| formula | symmetry | case | functional | remark | result | experimental value |
|---|---|---|---|---|---|---|
| MoSiC2 | P63mc | -1% biaxial strain in the (10-10) plane | DFT (PBEsol) | - | lattice constant c 11.01 Å; density 5.412 g/cm³; mean distance to the nearest neighbour 1.914 Å; shortest distance from Si to its first shell of neighbours 1.866 Å; longest distance from Si to its first shell of neighbours 1.923 Å; strain normal to the (10-10) plane 0.791 % | - |
| tetragonal Cs2SnGeI6 | P4/m | uniaxial strain ∥ [100]: -3% | DFT (PBEsol) | - | lattice constant c 6.130 Å; density 4.771 g/cm³; mean distance to the nearest neighbour 3.154 Å; shortest distance from Ge to its first shell of neighbours 2.914 Å; longest distance from Ge to its first shell of neighbours 3.065 Å; mean transverse strain 0.989 % | - |
| rutile-type zirconia | P42/mnm | biaxial ε∥ = -2.4%, (100) plane | DFT (PBE) | - | lattice constant c 3.188 Å; density 5.311 g/cm³; mean distance to the nearest neighbour 2.096 Å; shortest distance from O to its first shell of neighbours 2.096 Å; longest distance from O to its first shell of neighbours 2.120 Å; strain normal to the (100) plane 3.039 % | unstrained ZrO2 (α, P21/c): density 5.68 g/cm³ |
| trigonal CdAl2SnO6 | P-3m1 | biaxial ε∥ = +1.5%, (0001) plane | r²SCAN+D3(BJ) | doubtful: two programs disagree under rev-vdW-DF2 | lattice constant c 12.81 Å | - |